With r2SCAN, we obtain for Al4Zr2C5 (space group R-3m, #166) ((0001) biaxial strain, ε = -1.5%) a density of states within about 0.4 eV of the Fermi energy of 0.154 states/eV per atom, an E(ε) − E(0) of 8.422 meV atom⁻¹ and a mean biaxial stress (tension positive) of -7.684 GPa.
With rVV10, we obtain for GeBi2Sb2Se7 (space group P3m1, #156) a formation energy per atom of -0.31 eV atom⁻¹.
With PET-OMat-S (machine-learned potential), we obtain for FeCoB2 (space group Amm2, #38) a volume of 7.9 A^3/atom.
Calculations on Na2H3CO4F (space group P2_1/m, #11) (+2% biaxial strain parallel to (010), zero out-of-plane strain) with r2SCAN yield a calculated band gap of 5.77 eV.
With rVV10, we obtain for Ga4TeSeS2 (space group P3m1, #156) a volume of 25.4 A^3/atom.
Calculations on cubic perovskite MgTiO3 with MACE-MPA-0+D3(BJ) (machine-learned potential) yield a G_Hill of 73.59 GPa, a VRH Young's modulus of 193.4 GPa, a C11 of 331.3 GPa, a C12 of 94.82 GPa, a C44 of 53.04 GPa and a Poisson's ratio from the Hill-averaged bulk and shear moduli of 0.314.
Calculations on WMo2ReS8 (space group P3m1) with PBE+D3(BJ) yield a density of states within about 0.4 eV of the Fermi energy of 0.257 states/eV per atom, a spin polarization ratio near the Fermi energy of 7.70 % and a maximum local spin moment of 0.174 μB.
Calculations on MgLaLuO4 (space group I4mm, #107) with PBEsol yield a CBM effective mass of 0.54 m_e.
Calculations on ZrVMoSi6 (space group P2, #3) with PBEsol yield a length of lattice vector a of 4.699 Å, a b-axis lattice constant of 6.498 Å, a c lattice constant of 4.721 Å, a density ρ of 5.366 g/cm^3, a mean NN distance of 2.519 Å and a β (conventional cell) of 119.2 °.
With PBE, we obtain for IrCo3GeSi3 (space group Pm) a net magnetic moment μ of 0.06 μB/atom.
Calculations on MoC (space group P6_3mc, #186) with PET-MAD-S 1.6 (machine-learned potential) yield a total energy with respect to the P3m1 structure of -58.11 meV atom⁻¹.
Calculations on NbN (space group P6_3mc, #186) with PBEsol yield a density of states within about 0.2 eV of the Fermi energy of 0.292 states/eV per atom and an average electron speed at the Fermi level of 3.133 10⁵ m/s.
With SevenNet-0 (machine-learned potential), we obtain for LiGaHf2O6 (space group P4/mmm, #123) (remark: without LO-TO splitting) an ω_max(Γ) of 758 1/cm.
Calculations on an isolated sheet of ZrSnTe4 (uniaxial ε = +0.8% along the shortest lattice translation) with LDA yield a length of lattice vector a of 3.912 Å, a b-axis lattice constant of 7.072 Å, a mean NN distance of 2.877 Å, an out-of-plane distance between the outermost atoms of 3.542 Å, a smallest first-neighbour distance of zirconium of 2.866 Å and a largest Zr–ligand distance in the first coordination shell of 2.870 Å.
With PET-OMat-S (machine-learned potential), we obtain for Ti2Nb2VN5 (space group I4mm, #107) ((100) biaxial strain, ε = -2%) a volume of 9.9 A^3/atom.
Calculations on MoP (space group P-6m2, #187) with PBE yield a density of states within about 0.2 eV of the Fermi energy of 0.405 states/eV per atom and an average electron speed at the Fermi level of 6.030 10⁵ m/s.